TmNi₂B₂C (I4/mmm), +1.5% shear strain between [001] and [100] / PET-OMat-S (machine-learned potential) / energy relative to the unstrained cell: 0.372 meV/atom / shear stress: 0.784 GPa
In₃GaSe₃S (P3m1) / r2SCAN+D3(BJ) / lattice constant a: 3.912 Å / lattice constant c: 16.55 Å / density: 5.170 g/cm³ / mean distance to the nearest neighbour: 2.569 Å / shortest distance from In to its first shell of neighbours: 2.534 Å / longest distance from In to its first shell of neighbours: 2.786 Å